Calculated properties

Within DFT (LDA), orthorhombic TiSiO4 in Cmmm is found to have a harmonic mean of the directional hole effective masses of 1.778 m₀, a G_VRH of 152.7 GPa and an aggregate Young's modulus Y (VRH) of 386.5 GPa.

Within DFT (LDA), cubic Cs2LiYF6 (cesium lithium yttrium fluoride) in Fm-3m (remark: doubtful) is found to have a harmonic mean of the directional hole effective masses of 1.482 m₀.

Within DFT-PBE, chalcopyrite ZnSiP2 in I-42d is found to have a harmonic mean of the directional hole effective masses of 0.267 m₀, a G_VRH of 53.92 GPa, an aggregate Young's modulus Y (VRH) of 133.3 GPa, a second-order elastic constant C11 of 134.8 GPa and a second-order elastic constant C12 of 56.10 GPa. As measured, it has a hole mass of 0.4 m_e.

Within DFT-r2SCAN, cuprite-structure Ag2O (remark: doubtful: the gap is so narrow that the bands may be inverted) is found to have a harmonic mean of the directional hole effective masses of 0.529 m₀.

Within DFT-PBEsol, orthorhombic Sr2YTaO6 (strontium yttrium tantalum oxide) in Amm2 (remark: doubtful) is found to have a harmonic mean of the directional hole effective masses of 0.868 m₀.

Within DFT-PBEsol, HfSi4C5 in I-4 is found to have a harmonic mean of the directional hole effective masses of 1.239 m₀, a G_VRH of 105.9 GPa, an aggregate Young's modulus Y (VRH) of 270.4 GPa, a second-order elastic constant C11 of 318.9 GPa and a second-order elastic constant C12 of 131.2 GPa.

Within DFT (LDA), tetragonal BaPbZr2O6 (barium lead zirconium oxide) in P4/mmm (ε_biax = +0.5% in the (001) plane) (remark: doubtful) is found to have a harmonic mean of the directional hole effective masses of 1.470 m₀.

Within DFT-PBE, La2ScAlO6 in P4/mmm is found to have a harmonic mean of the directional hole effective masses of 0.764 m₀.